First-principles data

| Compound | Space group | Method | Remark | Formation energy [eV per atom] |
|---|---|---|---|---|
| CrHf2N | #164 | r²SCAN | - | -0.8 |
| SnHfSe3Te | #156 | HSE06+D3(BJ) | - | -0.8 |
| GeBiO2I | #107 | r²SCAN | - | -1.1 |
| WTa2N3 | #8 | PBEsol | - | -1.0 |
| Co2VNbSb2 | #115 | MACE-MPA-0 (machine-learned potential) | - | -0.2 |
| In4NP2As | P-4m2 | PET-OMat-S (machine-learned potential) | - | -0.1 |
| CaOCl | #12 | RPA@r2SCAN | - | -2.4 |
| Sn7Sb | I-42m | PBEsol | - | 0.0 |
| AuS2Br | #20 | PET-OMat-S+D3(BJ) (machine-learned potential) | - | -0.2 |
| CrMgO2 | #123 | HSE06 | not the ground state; doubtful: it relaxed to a cell whose proportions differ from the given one's by over 8% | -2.2 |
| Cs2CdGeCl6 | Fm-3m | PET-MAD-S 1.6 (machine-learned potential) | - | -1.7 |
| BeMgSe2 | #8 | PET-OMat-S (machine-learned potential) | - | -1.0 |
| PdNi2Ti2 | #12 | HSE06 | doubtful: it includes the strain energy of another functional's geometry | -0.4 |
| Zn2CuPd | #123 | rMS-RPBEl | - | -0.3 |
| Al2Ga2PSb3 | #38 | r²SCAN | - | -0.3 |
| Mo2ZrN | #129 | PBEsol | - | -0.9 |
| In2K3I5 | #12 | N12 | - | -1.0 |
| Ca2ScO3 | Immm | r²SCAN | - | -3.1 |
| TiIrCoGe | I-4m2 | r2SCAN+rVV10 | - | -0.6 |
| Al2Ga3InN6 | #115 | PET-OMAD-S (machine-learned potential) | - | -0.8 |
| AgPd5Si | #123 | PBEsol | - | -0.4 |
| NbW5Ta2 | I4/mmm | LDA | - | -0.1 |
| Ba4Zn3HgAs4 | P1 | MACE-MPA-0 (machine-learned potential) | - | -0.7 |
| BiNa5F8 | #12 | WC | - | -2.7 |
| AgScBaTeSe2 | #36 | r2SCAN+D3(BJ)-ATM | - | -1.6 |
| MgPbSSe | #12 | vdW-DF2 | - | -1.0 |
| Ag2Sc3In | #123 | LDA | - | -0.4 |
| gallium monoxide | #71 | SCAN | - | -1.7 |
| K2CsF3 | #164 | PBEsol | - | -2.7 |
| Ge8SiC | #44 | HSE06 | - | 0.3 |
| Zn4InMg3Ca2 | #21 | PET-OMAD-S (machine-learned potential) | - | -0.2 |
| tungsten tetraboride | #194 | LDA | - | -0.3 |